Computed values

[DFT-PBE] RuVO₄ (space group Cmmm): shear modulus of elasticity = 110 GPa, Young's modulus = 286 GPa
[DFT-r2SCAN] Sc₃TlC (space group Pm3̄m): shear modulus of elasticity = 90.1 GPa, Young's modulus = 210 GPa
[DFT-r2SCAN] KPd₂P₂ (space group I4/mmm), without spin polarization: shear modulus of elasticity = 20 GPa, Young's modulus = 51 GPa
[r2SCAN+rVV10] Rb₄Pb₂Hf₃O₇ (space group P1̄): shear modulus of elasticity = 12 GPa, Young's modulus = 31 GPa
[DFT-r2SCAN] Zr₂Ni₂H (space group Pm): shear modulus of elasticity = 55 GPa, Young's modulus = 147 GPa
[r2SCAN+rVV10] K₃Sc₃Ti₂O₁₀ (space group Cmcm): shear modulus of elasticity = 40 GPa, Young's modulus = 103 GPa
[r2SCAN+rVV10] Ag2HgSnSe4 (space group Pmn21): shear modulus of elasticity = 11 GPa, Young's modulus = 30 GPa
[r2SCAN+rVV10] RbK₂Au₃Sb₂ (space group R3̄m): shear modulus of elasticity = 12.6 GPa, Young's modulus = 32.2 GPa
[DFT-r2SCAN] CoNiSi (space group Pnma): shear modulus of elasticity = 92 GPa, Young's modulus = 240 GPa
[r2SCAN+rVV10] IrSi3As3 (space group Cm): shear modulus of elasticity = 85 GPa, Young's modulus = 207 GPa
[DFT-r2SCAN] TiBe2Ge (space group I4/mmm): shear modulus of elasticity = 85 GPa, Young's modulus = 207 GPa
[DFT-r2SCAN] Rb₂LiYF₆ (space group Fm3̄m): shear modulus of elasticity = 19.8 GPa, Young's modulus = 52 GPa
[DFT-PBE] TmScS₂ (space group P3̄m1): shear modulus of elasticity = 57 GPa, Young's modulus = 144 GPa
[DFT-r2SCAN] LaCu₂Sn₂ (space group P4/nmm): shear modulus of elasticity = 27 GPa, Young's modulus = 72 GPa
[DFT-r2SCAN] Nd₂ZnGa (space group Fm3̄m): shear modulus of elasticity = 31.3 GPa, Young's modulus = 79.8 GPa
[DFT-PBE] Na₃(OH)₂Br (space group P2₁/m): shear modulus of elasticity = 3 GPa, Young's modulus = 9 GPa
[DFT-r2SCAN] BaRe₂B₆ (space group Immm): shear modulus of elasticity = 142.5 GPa, Young's modulus = 356 GPa
[r2SCAN+rVV10] Hg₃IBr₅ (space group Cmc2₁): shear modulus of elasticity = 6 GPa, Young's modulus = 15 GPa
[DFT-r2SCAN] NiPdS₂ (space group P4̄m2): shear modulus of elasticity = 22 GPa, Young's modulus = 63 GPa
[r2SCAN+rVV10] ordered RbMo₃Se₁.₅S₁.₅ (space group P6̄): shear modulus of elasticity = 22 GPa, Young's modulus = 56 GPa
[DFT-r2SCAN] Hf2Ta3C3N2 (space group I4/mmm): shear modulus of elasticity = 199 GPa
[DFT-r2SCAN] PtTl₂ (space group I4/mcm): shear modulus of elasticity = 22 GPa, Young's modulus = 61 GPa
[DFT-r2SCAN] Y₃Tl (space group Pm3̄m): shear modulus of elasticity = 28.6 GPa, Young's modulus = 72 GPa
[r2SCAN+rVV10] CuZnAsSe₄ (space group I4̄): shear modulus of elasticity = 27.1 GPa, Young's modulus = 68.6 GPa
[r2SCAN+rVV10] chalcopyrite-type CuPN₂: shear modulus of elasticity = 108 GPa, Young's modulus = 280 GPa
[DFT-r2SCAN] Lu₂CdS₄ thiospinel: shear modulus of elasticity = 26 GPa, Young's modulus = 70 GPa
[DFT-r2SCAN] VMo₂Si₆ (space group I4/mmm), without spin polarization: shear modulus of elasticity = 181 GPa, Young's modulus = 420 GPa
[DFT-r2SCAN] ScPtSn (space group P-62m): shear modulus of elasticity = 51.6 GPa, Young's modulus = 137 GPa
[DFT-r2SCAN] Sc₄Ru₇Si₂As₄ (space group I4/mmm): shear modulus of elasticity = 108 GPa, Young's modulus = 271 GPa
[DFT-r2SCAN] ScBe₄Al (space group F4̄3m): shear modulus of elasticity = 43 GPa, Young's modulus = 113 GPa
[r2SCAN+rVV10] Tl₃SbTeSe₂ (space group P3₁): shear modulus of elasticity = 7.1 GPa, Young's modulus = 19.2 GPa
[DFT-r2SCAN] NaBaH₃ (space group Imma): shear modulus of elasticity = 12.5 GPa, Young's modulus = 32 GPa